{"formula": "CsAcTe2", "sg": "R-3m", "case": "Sb substituting for Te (SbTe), 12.5% Sb doping", "xc": "r²SCAN", "a-axis length [angstrom]": 4.893, "cell length c [angstrom]": 27.11, "change in cell volume per atom [%]": 0.298}
{"formula": "ordered W0.5Mo0.5S0.5Se1.5", "sg": "P-6m2", "case": "neutral Se vacancy (VSe) (site 3 of 3), 36 atoms per supercell, pure elements as reference", "xc": "optB88-vdW", "remark": "doubtful: it includes the strain energy of another functional's geometry", "formation energy E_f [eV]": 2.5}
{"formula": "Ru3B(110) surface", "sg": "Cmcm", "case": "film 10.6 angstroms in thickness", "xc": "HSE", "work function φ [eV]": 4.4}
{"formula": "ordered Sn0.25Si0.75O2", "sg": "P3", "xc": "SevenNet-0 (machine-learned potential)", "max. Γ phonon freq. (computed cell) [1/cm]": 1177}
{"formula": "Ni12Zn3Ge", "sg": "Im-3m", "xc": "r²SCAN", "remark": "doubtful: it includes the strain energy of another functional's geometry", "enthalpy of formation [eV atom⁻¹]": -0.1}
{"formula": "K2HfTaO6", "sg": "Fm-3m", "case": "neutral K vacancy (VK), 40-atom supercell", "xc": "r²SCAN", "average outward relaxation of the first-neighbor shell around the defect [angstrom]": 0.046, "displacement d_max of the most displaced host atom [angstrom]": 0.046}
{"formula": "In3GaNAs3", "sg": "Cm", "case": "(010) surface, 8.1 Å film", "xc": "PET-OMat-S (machine-learned potential)", "surface formation energy [J/m²]": 0.4}
{"formula": "LaLu2TaO7", "sg": "Cmcm", "case": "Nb substituting for Ta (NbTa), 1 of 4 replaced", "xc": "r²SCAN", "a-axis length [angstrom]": 7.462, "b [angstrom]": 10.45, "cell length c [angstrom]": 7.531, "mean distance between the dopant and its 6 nearest neighbours [angstrom]": 1.989, "change in cell volume per atom [%]": -0.032}
{"formula": "Sc3RhPt3", "sg": "R-3", "case": "Pd substituting for Rh (PdRh) (14-fold site), 1 of 4 replaced", "xc": "GGA-PBEsol", "electronic density of states near the Fermi level (within about 0.4 eV) [states/eV per atom]": 0.508}
{"formula": "IrIn3", "sg": "Cmcm", "case": "Hg substituting for In (3-fold site), 1 in 18", "xc": "LDA", "remark": "doubtful: it includes the strain energy of another functional's geometry", "substitution energy E_sub [eV]": 0.3}
{"formula": "Zr2Ti2SiGe3Te4", "sg": "Fmm2", "xc": "GGA-PBEsol", "remark": "doubtful: the cell and its end members may not have kept one structure", "energy relative to the composition-weighted average of ZrTiGe2Te2 and ZrTiSi2Te2 in their P4mm forms [meV per atom]": 7.026}
{"formula": "Sc2PBi(11-20) surface", "sg": "P63/mmc", "case": "film 9.4 angstroms in thickness", "xc": "GGA-PBEsol", "work function φ [eV]": 3.6}
{"formula": "Mn2Ga2Ge", "sg": "P-3m1", "case": "(10-10) surface, 3.5 Å film", "xc": "r²SCAN", "work function φ [eV]": 4.1}
{"formula": "CdZn2SSe2", "sg": "I-4m2", "case": "neutral Se vacancy (VSe), 30 atoms per supercell, pure elements as reference", "xc": "PBEsol+D3", "remark": "doubtful: it includes the strain energy of another functional's geometry", "formation energy E_f [eV]": 3.0}
{"formula": "antiperovskite Sm3InN", "case": "P substituting for N (PN), 1 of 8 replaced", "xc": "GGA-PBEsol", "electronic density of states near the Fermi level (within about 0.4 eV) [states/eV per atom]": 4.241, "spin polarisation of the electronic states near the Fermi level [%]": 82.74, "net magnetic moment of the simulation cell (spin only) [μB]": 137.9, "largest on-site spin moment [μB]": 5.387}
{"formula": "CaMn4Ge6(001) surface", "sg": "I-42m", "case": "film 8.7 angstroms in thickness", "xc": "r²SCAN", "net magnetization [μB per atom]": 1.1}
{"formula": "Cs2Pt3S4", "sg": "Fmmm", "case": "neutral Pt-on-S antisite, 36-atom cell", "xc": "HSE", "average outward relaxation of the first-neighbor shell around the defect [angstrom]": -0.008, "displacement d_max of the most displaced host atom [angstrom]": 0.122}
{"formula": "PdRuF6", "sg": "R-3", "xc": "r2SCAN-L", "electronic density of states near the Fermi level (within about 0.4 eV) [states/eV per atom]": 0.439, "largest on-site spin moment [μB]": 1.343}
{"formula": "Cd3Hg5Se8", "sg": "Pm", "case": "Zn substituting for Cd (site 1 of 3), 1 in 6", "xc": "HSE", "computed maximum gap around the Fermi energy [eV]": 0.422, "computed energy gap between occupied and unoccupied states [eV]": 0.422}
{"formula": "CdSnTe2", "sg": "P4/mmm", "xc": "r²SCAN", "Debye temperature from elastic wave velocities [K]": 203.2}
{"formula": "SrGaAlS4(101) surface", "sg": "P4/nbm", "case": "film 9.2 angstroms in thickness", "xc": "PBEsol+D3(BJ)", "remark": "doubtful: it includes the strain energy of another functional's geometry", "surface formation energy [J/m²]": 0.9}
{"formula": "IrRhGe4", "sg": "I41/amd", "xc": "PET-MAD-S 1.6 (machine-learned potential)", "lowest optical phonon frequency at Γ (imaginary shown as negative) [1/cm]": 71.43}
{"formula": "Y3ScIn4", "case": "(110) surface slab, ~10 Å thick", "xc": "GAM", "electronic density of states near the Fermi level (within about 0.2 eV) [states/eV per atom]": 0.768}
{"formula": "ZrTiAs2", "sg": "P-3m1", "xc": "GGA-PBEsol", "a-axis length [angstrom]": 3.695, "cell length c [angstrom]": 12.39, "ρ_calc [g/cc]": 6.548, "average nearest-neighbor distance ⟨dNN⟩ [angstrom]": 2.595, "minimum atomic pair distance r_min [angstrom]": 2.526}